First-principles data

an O vacancy holding one H in amorphous InGaZnO4, charge 0, with H bonded to Zn at 1.53 Å, and 2.53 Å from the nearest O
functional: r2SCAN meta-GGA
remark: a learned potential made the glass
Bader charge of H: -0.34 e

an O vacancy holding one H in amorphous In-Zn oxide (In:Zn = 5:1), charge 0, with H bonded to In at 1.89 Å, In at 1.92 Å, and 2.37 Å from the nearest O
functional: r2SCAN meta-GGA
remark: a learned potential made the glass
Bader charge of H: -0.44 e

single H substituting for one O in amorphous Ga–Zn oxide of composition Ga:Zn = 5:1, H bound to a pair of Ga atoms at distances of 1.66 and 1.78 Å, q = 0, no O closer to H than the one at 2.56 Å
functional: r2SCAN meta-GGA
remark: a learned potential made the glass
Bader charge of H: -0.47 e

H_O (one H on an O site) in amorphous In-Ga-Zn oxide with In:Ga:Zn = 4:2:3, 0 charge state, H coordinated by three In (2.08, 2.13, 2.15 Å) and 2.58 Å from the closest O
functional: r2SCAN meta-GGA
remark: a learned potential made the glass
Bader charge of H: -0.51 e

single H substituting for one O in amorphous In–Ga oxide of composition In:Ga = 1:5, H bound to a pair of Ga atoms at distances of 1.66 and 1.71 Å, q = 0, no O closer to H than the one at 2.46 Å
functional: r2SCAN meta-GGA
remark: a learned potential made the glass
Bader charge of H: -0.47 e

molybdenum mononitride [Pnma], H at an interstitial site, other low-energy H position, CN = 1 (N), 1.08 Å to the nearest regular N lattice site
functional: r2SCAN meta-GGA
Bader charge on H: 0.37 e
V$_{Bader}$(H): 1.5 Å^3

H_O (one H on an O site) in amorphous In-Ga-Zn oxide with In:Ga:Zn = 1:2:1, total charge 0, r(H–Ga) = 1.63 Å, r(H–In) = 2.29 and 2.31 Å, r$_{min}$(H···O) = 2.56 Å
functional: r2SCAN meta-GGA
remark: a learned potential made the glass
Bader charge of H: -0.48 e

H interstitial in amorphous In-Zn-O (In:Zn = 2:1), H bound to a pair of Zn atoms at distances of 1.85 and 1.89 Å, q = 0, no O closer to H than the one at 2.27 Å
functional: r2SCAN meta-GGA
remark: a learned potential made the glass
Bader charge of H: -0.19 e